| formula | symmetry | case | functional | remark | E_seg (hexagonal stacking, 1.2 Å from the fault midplane) [eV] | site energy ΔE in a cubic (ABC) stacking environment, 3.6 Å from the central plane of the planar defect [eV] | site energy ΔE in a cubic (ABC) stacking environment, 6.0 Å from the central plane of the planar defect [eV] | site energy ΔE in a cubic (ABC) stacking environment, 10.7 Å from the central plane of the planar defect [eV] |
|---|---|---|---|---|---|---|---|---|
| gold | Fm-3m | Hf_Au at the ISF on the (111) plane, ΔE = E(site) − E(bulk site) | r2SCAN (VASP) | not checked against measurements | 0.036 | 0.001 | 0.007 | 0.004 |